Calculated properties

Calculations on AlCuSSe (Cc) with DFT-r2SCAN yield a magnitude of the S quadrupole coupling constant of 6.45 MHz and a highest pure quadrupole resonance frequency of sulfur of 3.66 MHz.